DFT results

aqueous-phase [HfCl5(H2O)]−, octahedral, singlet | B3LYP-D4/C-PCM with no outer waters | shortest Hf–Cl bond length 2.427 angstrom | Hf–Cl bond length (max) 2.482 angstrom | Hf–O(water) bond distance 2.265 angstrom
amorphous In-Ga-O with In:Ga = 3:1, O atom (bonded to 3 In and 1 Ga; 3.25 Å from the defect) at interstitial H (charge +1; as a hydroxyl; nearest metals In at 2.4 Å, Ga at 2.6 Å, In at 2.7 Å, In at 2.9 Å and Ga at 3.2 Å) | LAK on r2SCAN geometries (remark: such values missed their lab check; a learned potential made the glass) | C_Q(¹⁷O) -1.87 MHz
rearranged bare monoclinic HfO2(001) after replacement of 2.8 O/nm² with 2 Br each, reaction O(surface) + 2 HBr(g) → 2 Br(surface) + H2O(g), 1.05 nm² cell | HSE06//r2SCAN+rVV10 (remark: not checked against measurements; a rebuilt layer, which a real surface needn't reach) | integral reaction energy at this coverage, averaged from zero coverage -1.56 eV | mean energy of reaction for raising the coverage from 0.9 per nm² to this value -1.03 eV
gas-phase ion-pair formation e⁻ + C3F8 → i-C3F7⁺ + F⁻ + e⁻, parent molecule: octafluoropropane | PBE0-D3(BJ)//ωB97X-D3(BJ) (remark: not checked against measurements) | thermochemical onset at 0 K 11.62 eV
Al,Ti-codoped polar orthorhombic (Pca2_1) HfO2 with Al on 6.25% and Ti on 3.12% of the cation sites and compensating vacancies on 1.56% of the O sites, stress-free, one quasi-random Hf29Al2TiO63 cell | r2SCAN+rVV10 | ECN of Al 5.1 | mean Al bond length 1.913 angstrom | ECN of Hf 6.6 | mean Hf bond length 2.122 angstrom | ECN of Ti 5.5 | mean Ti bond length 1.951 angstrom
cubic GaAs, P_Ga, charge +1, spin 1/2, about C3v symmetry, nucleus: Ga with 4 As at 2.44 to 2.49 Å, 2.49 Å from the atom with the most spin, mean of 3 alike | DD-PBE0 on HSE06 geometries | net spin within the atom's Voronoi cell 0.005 electrons
sapphire (Al2O3), V_Al, net spin 3 μB at charge 0 and 2 μB at charge -1 | r²SCAN (remark: the spin is unsure; such values missed their lab check) | photoluminescence linewidth at 0 K for recombination of a conduction-band electron with the defect in charge state 0 0.57 eV
PtAl [P213], N_i | LAK + defect scattering theory (remark: not checked against measurements; only the initial slope, as a whole at.% may add far less; may not be converged with the cell's size) | residual resistivity per atomic percent in the dilute limit 148 μΩ cm per at.%
(101)-oriented α-cristobalite SiO2 with a single-silanol surface concentration of 4.9 × 10¹⁴ cm⁻², C atom (in C5H13OSi; bonded to H, O and 2 C) of the adsorbed product of the step O-SiMe2(NMe2)* + iPrOH → O-SiMe2(OiPr)* + HNMe2 (earlier: SiMe2(NMe2)2 binds at O-H and loses NMe2 as HNMe2), coverage 0.61 per nm² | HSE06 ΔSCF on r2SCAN+rVV10 geometries (remark: not checked against measurements; the product may have lower forms) | core-level C 1s binding-energy shift (relative to C bonded to H, O and 2 C in gaseous iPrOH) 0.37 eV
NbOI2-type NbOCl2 monolayer, at +1% biaxial strain, in a form with no polar shift, on the polar form's lattice | GGA-PBEsol (remark: not checked against measurements) | energy difference ΔE (this structure minus the polar one) 81.91 meV per 8-atom cell
Si2N2O [Cmc21], Ti_Si, charge -2, spin 1, about C1 symmetry, nucleus: Si with 1 O at 1.64 Å and 3 N at 1.64 to 1.75 Å, 3.31 Å from the atom with the most spin | HSE (remark: this charge is never the stable one; the ground state is unsure; the isotropic part lacks core polarization) | weakest principal silicon-29 hyperfine coupling -23.6 MHz | median-magnitude eigenvalue of A(²⁹Si) -24.5 MHz | largest-magnitude principal component of A(²⁹Si) -26.6 MHz
the gas-phase silylation SiH3I + SiH4 → Si2H6 + HI | ωB97M-V//ωB97X-D3(BJ) (remark: not checked against measurements) | ΔH‡ (298 K, singlet path, vs. separated reactants) 218.7 kJ/mol
O atom loss from gaseous BOBr to form BBr | CCSD(T)//ωB97X-D3(BJ) (remark: not checked against measurements) | bond dissociation energy (BDE) at 0 K 8.18 eV
an isolated pair of neutral O and Xe atoms, lowest electronic state found, the interaction energy over the bare nuclei's repulsion | scalar-relativistic r2SCAN (remark: not checked against measurements) | screening function of the repulsive pair potential at 0.2 Å 0.254 | screening function of the repulsive pair potential at 0.25 Å 0.196 | screening function of the repulsive pair potential at 0.3 Å 0.155 | screening function of the repulsive pair potential at 0.35 Å 0.126 | screening function of the repulsive pair potential at 0.4 Å 0.104 | screening function of the repulsive pair potential at 0.45 Å 0.0849
Ti-substituted Pbca HfO2 (antipolar orthorhombic), Ti/(all cations) = 25%, stress-free, one quasi-random Hf24Ti8O64 cell | DFT-LDA (remark: not checked against measurements) | energy above the polar orthorhombic phase (Pca2_1) -13.2 meV per formula unit
Ir(EtCp)(cod) adsorbed on Al/Ir-terminated IrAl(110) precovered with 4.5 Al per nm², 1.79 nm² cell, cod: 1,5-cyclooctadiene | optB88-vdW//rev-vdW-DF2 (remark: the same calculation in rev-vdW-DF2 missed its lab check on clean surfaces) | adsorbate binding energy (negative = attractive) -3.02 eV
a-InGaZnO4 model prepared by cooling at 3 K/ps, O atom (bonded to 2 In and 1 Zn; 3.59 Å from the defect) at an O vacancy (charge 0; the missing O was bonded to 2 In and 1 Zn; nearest metals In at 1.8 Å, In at 1.9 Å, Zn at 2.0 Å, Ga at 3.0 Å and Zn at 3.4 Å) | LAK on r2SCAN geometries (remark: such values missed their lab check; a learned potential made the glass; the sign means little, as η is near 1) | C_Q(¹⁷O) 4.47 MHz
Si(100)-(2×1), with one H on each dimer atom, one impact of a neutral 25 eV Ar atom, incident along the normal, aimed at a point 0.1 Å from the middle of the widest gap between the top atoms, on a line that passes 1.91 Å from Si 1.2 Å below the top and 0.15 Å from Si 2.5 Å below the top, slab at 0 K, at the moment of the greatest force on the projectile | r2SCAN+rVV10 on r2SCAN geometries (remark: not checked against measurements; one trajectory, not a mean) | potential energy U, with U = 0 for the slab at rest and the projectile infinitely far away 13.55 eV
amorphous In-Ga-Zn oxide (In:Ga:Zn = 2:1:2), O atom (bonded to 2 In, 1 Ga and 1 Zn; 3.77 Å from the defect) at an O vacancy (charge 0; the missing O was bonded to 1 In and 2 Ga; nearest metals Ga at 1.2 Å, In at 1.9 Å, Ga at 2.1 Å, Ga at 3.3 Å and Zn at 3.4 Å) | LAK on r2SCAN geometries (remark: such values missed their lab check; a learned potential made the glass; it may ionize in a larger cell) | C_Q(¹⁷O) 3.37 MHz
AlN(10-10), with one NH2 on each top Al and one H on each top N, Al atom (in AlCl2; bonded to 2 Cl, and to 2 N of the surface) of the adsorbed product of the step N-H* + AlCl3 → N-AlCl2* + HCl, coverage 1.08 per nm² | PBEsol ΔSCF on r2SCAN+rVV10 geometries (remark: its lab check passed, but had no case like this; the product may have lower forms) | ΔBE(Al 2p3/2) vs. the substrate peak 1.39 eV
orthorhombic Ta2NiSe5, r2SCAN structure, axes a < b < c | r2SCAN+SOC + Boltzmann transport with a constant mean free path (remark: the same calculation in r2SCAN missed its lab check; without dispersion, so weakly bound layers or chains may lie too far apart; the mean Hall coefficient's sign depends on the scattering that is assumed; so anisotropic that a polycrystal's value can lie far from the mean) | normal Hall coefficient at 295 K (low field along a, negative for n-type conduction) 15.1 ×10⁻¹⁰ m³/C | normal Hall coefficient at 295 K (low field along b, negative for n-type conduction) 134 ×10⁻¹⁰ m³/C | initial slope dρ_H/dB of the ordinary Hall resistivity at 295 K for B ∥ c (negative if electron-like) -82.3 ×10⁻¹⁰ m³/C | ordinary RH at 295 K (low-field limit, directional average, negative if electron-like) 22.2 ×10⁻¹⁰ m³/C
dissociation step *H2 → 2 *H on the (110) facet of CoAl terminated by both Al and Co | optB88-vdW//rev-vdW-DF2 (remark: not checked against measurements) | reaction energy with each species adsorbed separately -1.30 eV
SiHI2(ads) → SiI2(ads) + H(ads) on Si-terminated TaSi2(10-12) | optB88-vdW//rev-vdW-DF2 (remark: the same calculation in rev-vdW-DF2 missed its lab check) | barrier height from the adsorbed reactant to the transition state 0.25 eV
Y-substituted ZrO2 in the tetragonal P42/nmc structure (6.25% of cation sites, filled layer by layer in adjacent planes normal to the polar phase's c axis) with charge-balancing vacancies on 1.56% of the O sublattice, stress-free, Zr30Y2O63 cell | DFT-LDA (remark: the same calculation in r2SCAN+rVV10 missed its lab check) | energy above the polar orthorhombic phase (Pca2_1) -21.0 meV per formula unit